Q: What does r2SCAN+D4 give for triclinic C3H4N2I in P-1?
A: The energy of formation is -0.02 eV per atom.

Q: What does r²SCAN give for monoclinic Nb2VN5 in C2/m?
A: The energy of formation is -0.86 eV per atom.

Task: estimate the HSEsol result for monoclinic Ga3PTe3 in Cm.
Answer: energy of formation -0.39 eV per atom

Q: What does r2SCAN+rVV10 give for trigonal Rb2NaRuCl6 in P-3m1?
A: The energy of formation is -1.71 eV per atom.

Task: estimate the r2SCAN+U result for triclinic Cs3Mn4F16 in P-1.
Answer: energy of formation -2.89 eV per atom

Q: What does r²SCAN give for tetragonal MgBeF4 in I41/amd?
A: The energy of formation is -3.63 eV per atom.

Q: What does r²SCAN give for Ti3O in I4/mmm?
A: The energy of formation is -1.42 eV per atom.

Task: estimate the r²SCAN result for monoclinic LaPtH5 in P21.
Answer: energy of formation -0.53 eV per atom